{"compound": "Mg on Ga's site with added H near the interface of Si3N4 on the polar faces of GaN", "system": "0.9 Å into the GaN from interface 1, the Ga face, (0001), of GaN against Si3N4", "method": "HISS", "remark": "one site in one model; its depth differs with its charge; not checked against measurements", "binding energy (positive if bound) relative to a free H atom (charge 0 before and after) [eV]": 4.83, "binding energy (positive if bound) relative to a free H atom (Fermi level at the VBM of GaN) [eV]": 4.83, "binding energy (positive if bound) relative to a free H atom (Fermi level at mid-gap of GaN) [eV]": 4.19, "binding energy (positive if bound) relative to a free H atom (Fermi level at the CBM of GaN) [eV]": 2.16}
{"compound": "N on Si's site with added H near the interface of pseudomorphic Si0.75Ge0.25 on Si(001)", "system": "7.2 Å from interface 1 on the Si side", "method": "HISS", "remark": "one site in one model; not checked against measurements", "binding energy (positive if bound) relative to a free H atom (charge 0 before and after) [eV]": 2.99, "binding energy (positive if bound) relative to a free H atom (Fermi level at the VBM of Si0.75Ge0.25) [eV]": 2.77, "binding energy (positive if bound) relative to a free H atom (Fermi level at mid-gap of Si0.75Ge0.25) [eV]": 2.99, "binding energy (positive if bound) relative to a free H atom (Fermi level at the CBM of Si0.75Ge0.25) [eV]": 2.74}
{"compound": "V_Ga–H complex near the a-HfO₂/a-InGaZnO₄ interface", "system": "within non-crystalline InGaZnO₄, 1.0 Å from interface no. 1", "method": "DFT-HSE06", "remark": "one site in one model; includes a wider rearrangement of the stack; not checked against measurements", "binding energy (positive if bound) relative to a free H atom (charge 0 before and after) [eV]": 4.19, "binding energy (positive if bound) relative to a free H atom (charge -1 before and after) [eV]": 2.56}
{"compound": "near-interface V_O–H defect in the o-Hf₀.₅Zr₀.₅O₂(100)/a-SiO₂ stack", "system": "within non-crystalline SiO₂, 1.9 Å from interface no. 1", "method": "HISS", "remark": "one site in one model; the passivant doesn't stay bonded at the defect; not checked against measurements", "binding energy (positive if bound) relative to a free H atom (charge +1 before and after) [eV]": 5.13, "binding energy (positive if bound) relative to a free H atom (Fermi level at mid-gap of orthorhombic Hf0.5Zr0.5O2) [eV]": 3.74}
{"compound": "a Ga vacancy with added H near the interface of Al2O3 on GaN(0001)", "system": "0.8 Å into the GaN from interface 1, the Ga face, (0001), of GaN against Al2O3", "method": "DFT-r2SCAN", "remark": "one site in one model; not checked against measurements", "binding energy (positive if bound) relative to a free H atom (charge -1 before and after) [eV]": 4.85, "binding energy (positive if bound) relative to a free H atom (Fermi level at mid-gap of GaN) [eV]": 4.85}
{"compound": "C on O's site with added H near the interface of amorphous Al2O3 on β-Ga2O3(-201)", "system": "0.8 Å into the β-Ga2O3 from interface 1", "method": "DFT-HSE06", "remark": "one site in one model; includes a wider rearrangement of the stack; the passivant doesn't stay bonded at the defect; an unsure charge correction; not checked against measurements", "binding energy (positive if bound) relative to a free H atom (charge +5 before and after) [eV]": 3.51}
{"compound": "a regular As-As bond with added H near the interface of Al2O3 on As-terminated In0.5Ga0.5As(001)", "system": "1.2 Å into the In0.5Ga0.5As from interface 2, the lower As-terminated (001) face of In0.5Ga0.5As against Al2O3", "method": "HISS", "remark": "one site in one model; includes a wider rearrangement of the stack; the passivant doesn't stay bonded at the defect; not checked against measurements", "binding energy (positive if bound) relative to a free H atom (charge +1 before and after) [eV]": 3.26}
{"compound": "O DB (two Al backbonds) + H near the a-Al₂O₃/ML-WSe₂ interface", "system": "within non-crystalline Al₂O₃, 1.3 Å from interface no. 1", "method": "HISS", "remark": "one site in one model; the defect moves or rebonds away from this site; a lower structure may be missing; not checked against measurements", "binding energy (positive if bound) relative to a free H atom (Fermi level at the VBM of monolayer WSe2) [eV]": 3.80, "binding energy (positive if bound) relative to a free H atom (Fermi level at mid-gap of monolayer WSe2) [eV]": 2.89, "binding energy (positive if bound) relative to a free H atom (Fermi level at the CBM of monolayer WSe2) [eV]": 1.98}